Computed values

DFT-HSE06 run on monoclinic HfO2 (space group P21/c), Zr on Hf's site next to a vacancy of O, on the O site with 3 Hf neighbours at a mean 2.08 Å, net spin 1 μB at charge +1 and 0 μB at charge 0, in a metastable form at charge 0 (remark: such barriers missed their lab check, and real ones can be far lower) finished: classical activation energy for electron capture at charge +1, from the CC diagram = 0.13 eV, Marcus-theory energy barrier to electron capture, initial charge +1 = 0.09 eV
binary-encounter-Bethe (BEB) theory on Hartree-Fock orbitals with an ωB97M-V threshold run on gaseous Co(MeCp)(CO), name: carbonyl(methylcyclopentadienyl)cobalt (remark: not checked against measurements; Hartree-Fock's electronic state may differ from DFT's) finished: total electron impact ionisation cross-section at 8 eV = 0.0637 Å², total electron impact ionisation cross-section at 10 eV = 0.577 Å², total electron impact ionisation cross-section at 12 eV = 1.40 Å², total electron impact ionisation cross-section at 15 eV = 2.63 Å², total electron impact ionisation cross-section at 20 eV = 5.84 Å², total electron impact ionisation cross-section at 30 eV = 11.2 Å²
LAK with a full core hole on r2SCAN geometries run on a-InGaZnO4 (low density, 5.24 g/cc), O atom (of a hydroxyl; neighbours Ga at 1.88 Å (which has 4 O), In at 2.15 Å (5 O); H at 0.966 Å; 0.97 Å from the defect) at interstitial H (charge +1; as a hydroxyl; nearest metals Ga at 2.4 Å, In at 2.6 Å, Zn at 3.2 Å, Zn at 3.4 Å and Ga at 3.8 Å), 1 eV broadening, energies calibrated against the measured ZnO peak (remark: such values missed their lab check; a learned potential made the glass; the structure isn't a minimum in HSE06) finished: O K-edge absorption threshold (taken at a cross-section of 0.25 Mb) = 533.57 eV, absorption-weighted mean photon energy ⟨E⟩ at the O K edge from 528 to 548 eV = 539.64 eV, O K-edge NEXAFS peak position (1st of 4) = 535.5 eV, hν at the 2nd of 4 O K-edge absorption maxima = 537.9 eV, energy of the 3rd of 4 absorption maxima at the oxygen K edge = 541.2 eV, position of the 4th of 4 absorption peaks at the O K edge = 546.9 eV
LC-ωPBE-D3(BJ)/SMD//B3LYP-D4 run on breaking of the Ge-O bond in a cluster model of GeO2, GeF3-OGe(OH)3, by HF with H3O⁺ participation in the aqueous phase, 3 more waters included explicitly, 1 mol dm⁻³ etchant with its components already associated, proceeds associatively (remark: this method missed its lab check; in ωB97M-V/SMD it lies below a neighboring minimum, so is no barrier from that side) finished: Gibbs energy of activation Δ‡G for TS1 measured from the isolated reactants (formation of the Ge-O bond, 25 °C) = 29.5 kJ mol⁻¹, Gibbs energy ΔG of transition state 3 (hydrogen transfer step) with respect to infinitely separated reactants at 25 °C = -39.0 kJ mol⁻¹
DFT-r2SCAN run on low quartz (SiO2), Si-site Zn (Zn(Si)), spin magnetic moments of 0 and 1 μB in charge states 0 and -1, respectively (remark: the spin is unsure; a lower electronic state was found; one vibration describes it poorly; such values missed their lab check) finished: Huang–Rhys S of the final charge state 0 after a vertical transition at the geometry of charge state -1 = 5.3, effective phonon frequency ħΩ for charge state 0 in the 0/-1 configuration coordinate diagram = 39 meV, Huang–Rhys S of the final charge state -1 after a vertical transition at the geometry of charge state 0 = 240, effective phonon frequency ħΩ for charge state -1 in the 0/-1 configuration coordinate diagram = 20 meV
ωB97X-D3(BJ) run on gaseous HfF4(OMe2)⁻, doublet, anion of: (dimethyl ether)tetrafluorohafnium (remark: the ion is at best metastable) finished: shortest center-to-ligand Hf-F distance = 1.981 Å, longest Hf–F distance from the central atom to a ligand = 2.008 Å, internuclear separation R(Hf–O) = 2.713 Å, narrowest F–Hf–F angle = 90 deg, widest angle at hafnium between two Hf–F bonds = 170 deg, F-Hf-O bond angle (min.) = 74 deg
r2SCAN+rVV10//rev-vdW-DF2 run on the reaction Mo(acac)* → Mo(CH3C(O)CHC(CH2)O)* + H* on Mo(321), acac: acetylacetonate (remark: the same calculation in rev-vdW-DF2 missed its lab check) finished: activation energy (E_a) relative to the adsorbed reactant state = 0.47 eV
PBE0-D3(BJ) run on gas-phase reaction Zr(NMe2)3(dmae) → Zr(NMe2)3 + dmae, dmae: 2-dimethylaminoethoxo (remark: not checked against measurements) finished: enthalpy of bond dissociation at 298 K = 480.9 kJ mol⁻¹, reaction entropy at 298 K and 1 bar = 217 J/(mol K)